Simulation summary

DFT-PBEsol gives Ge on Ta's site next to a vacancy of Ta in theta-TaN (space group P-6m2) (in the lowest form on its migration path) (remark: a rival form or path lies close; not checked against measurements) a relaxation volume ΔV$_{rel}$ of -2.2 Å^3.

vdW-DF2 gives MeOH adsorbed on bare Pt(111) (coverage 0.94 per nm², intact) (remark: the same calculation in r2SCAN+rVV10 missed its lab check) an adsorption energy (negative if bound) of -0.44 eV.

DFT (r2SCAN) gives the anti-phase boundary on the (110) plane in boron nitride (space group F$\bar{4}$3m, cubic) (after in-plane rigid-body translation from the ideal structure, 3% compressive strain normal to the plane, including work against the constant stress) an expansion normal to the fault plane of 0.061 Å.

rev-vdW-DF2 predicts that a stack of MoSe2, MoSe2 and WSe2 (bottom to top) in AbA BcB CbC stacking (sites lettered from the bottom, anions in capitals, strained to a common lattice) (remark: not checked against measurements) has an interlayer distance between the facing atomic planes of layers 1 and 2 from the bottom of 3.155 Å and an interlayer distance between the facing atomic planes of layers 2 and 3 from the bottom of 3.169 Å.

HSE06 on r²SCAN geometries gives an O atom (bonded to 3 In at 2.08 to 2.11 Å) in amorphous InGaZnO4 of low density (4.75 g/cm³) (defect-free, quenched sample 6) (remark: such values missed their lab check; a learned potential made the glass) a ¹⁷O quadrupole coupling constant (C_Q) of 4.42 MHz.

RPBE on rescaled r²SCAN geometries predicts that a freestanding 4.03 nm thick membrane with (111) surface orientation, made of elemental silver (space group Fm$\bar{3}$m, cubic) (17 monolayers, 300 K, transport along [10$\bar{1}$]) (remark: not checked against measurements) has a G$_{ball}$/W of 45.2 G₀/nm, a Sharvin conductance per unit area of 0.847 ×10¹⁵ S/m², a ballistic G/A as a fraction of the bulk value of 0.978 and a σ/σ$_{bulk}$ (same constant τ) of 0.950.

PBE0-D3(BJ)/SMD//B3LYP-D4 predicts that the aqueous oxidation of the Si-Si bond of Si(SiH3)F2-SiH3 (a cluster model of silicon) by H2O2 with F⁻ (3 further explicit waters, etchant at 1 mol/L, its parts already together, multistep oxidation) (remark: this method missed its lab check) has a G$_{rel}$ of the reactant complex (RC) at 25 °C, with the infinitely separated reactants set to zero of 21.4 kJ mol⁻¹, a Gibbs activation energy ΔG‡ of TS1 measured from the separate reactants (2 H transfers with formation of the Si-O bond, 25 °C) of 17.0 kJ mol⁻¹, a Gibbs free energy of the intermediate (adduct) relative to the separated reactants at 25 °C of 7.4 kJ mol⁻¹, a ΔG(isolated reactants → TS2) at 25 °C (Si-O formation, Si-Si and O-O cleavage and 3 H transfers in TS2) of 25.5 kJ mol⁻¹ and a free energy of the product complex with respect to the isolated reactants at 25 °C of -531.8 kJ mol⁻¹.

LDA on r²SCAN+rVV10 geometries predicts that a t-ZrO$_2$ (001) slab in vacuum (P42/nmc, 6 cation layers) (symmetry-constrained bare slab at +3% biaxial strain, indexed to a 3.6 × 3.6 × 5.2 Å cell) (remark: not checked against measurements) has an energy of the bulk counterpart under the same strain above the strain-free bulk P21/c phase of 224.1 meV per cation.

r²SCAN+rVV10//rev-vdW-DF2 gives the reaction MoI$_4$* + Si* → MoI$_3$* + SiI* on Si-terminated Mo$_5$Si$_3$(110) (remark: the same calculation in rev-vdW-DF2 missed its lab check) a barrier height from the separately adsorbed reactants of 0.64 eV.

RPBE//r²SCAN+rVV10 predicts that the reaction HCl(g) → Cl* + H* (dissociative adsorption) at the two atoms of one dimer (bare As and bare As) on clean GaAs(001) β2(2×4) (dimer of the uppermost layer, lateral cell area of 2.55 nm²) (remark: r2SCAN+rVV10 missed its lab check on barriers; the saddle may be that of another motion) has a reaction barrier starting from an intermediate, E$_{act}$ of 1.77 eV, an apparent activation energy (TS relative to the separated reactants) of 0.94 eV and an E$_a$,rev (from an intermediate) of 1.12 eV.

DFT (r2SCAN) predicts that a Ga atom (bonded to 4 O; 3.14 Å from the defect) at an O vacancy (charge 0; the missing O was bonded to 3 Ga; nearest metals Ga at 1.5 Å, Ga at 1.7 Å, Ga at 2.0 Å, Ga at 2.8 Å and Ga at 3.1 Å) in amorphous Ga2O3 (remark: such values missed their lab check; a learned potential made the glass) has a ⁷¹Ga C_Q of 21.7 MHz and an asymmetry η$_Q$ of the quadrupole coupling tensor of 0.49.

HSE06 on r²SCAN geometries predicts that a Ga atom (bonded to 5 O; 3.97 Å from the defect) at interstitial H (charge +1; as a hydroxyl; nearest metals Zn at 2.4 Å, Ga at 2.6 Å, Ga at 2.6 Å, Zn at 2.8 Å and Zn at 2.8 Å) in amorphous GaZnO_x (Ga/Zn = 5/1) (remark: such values missed their lab check; a learned potential made the glass) has a ⁷¹Ga C_Q of 24.0 MHz.